| compound | space group | functional | volume [Å³ per atom] |
|---|---|---|---|
| CoRu2Ir9 | P4/mmm | r2SCAN meta-GGA | 14 |